At the r2SCAN+rVV10 level, a ferroelectric o-phase (Pca21) Hf0.5Zr0.5O2 (111) layer between two grounded Ru (0001) contacts (6 cation planes thick, ordered alloy, hcp Ru strained to fit the film, abrupt single-domain model, polarization counted from cubic fluorite, with 1/2 O removed and 1/2 F added for each outermost cation at its top interface, polarized away from the top interface, at the interface that the polarization points toward) (remark: not checked against measurements) shows an areal density of contacts between hafnium in the film and ruthenium in the electrode of 13.3 per nm², a minimum d(Hf–Ru) across the interface (film Hf, electrode Ru) of 2.97 Å and an average contact length d_avg from hafnium in the film to ruthenium in the electrode of 3.28 Å.